Computed values

Q: What does transition-state theory on ωB97M-V//PBE0-D3(BJ) give for the gas-phase reaction AlH2(SiH3) → AlH + SiH4 (remark: not checked against measurements)?
A: The log10 of the first-order rate coefficient at the high-pressure limit, in s⁻¹, at 400 °C is -1.2.

Q: What does transition-state theory on r2SCAN-D4//PBE0-D3(BJ) give for the gas-phase reaction InH2(SiH3) → InH + SiH4 (remark: not checked against measurements)?
A: The log10 of the first-order rate coefficient at the high-pressure limit, in s⁻¹, at 200 °C is -2.1, the log10 of the first-order rate coefficient at the high-pressure limit, in s⁻¹, at 300 °C is 0.4 and the log10 of the first-order rate coefficient at the high-pressure limit, in s⁻¹, at 400 °C is 2.2.